At the HSE06 level, monoclinic SnBa₂Te₃ (C2/c, monoclinic) shows a calculated Eg (direct) of 2.27 eV and a calculated electronic band gap Eg with SOC included of 2.16 eV. According to r2SCAN, tetragonal Ga₂Co₄FeV (P4/mmm, tetragonal) has a calculated band gap of 0.00 eV.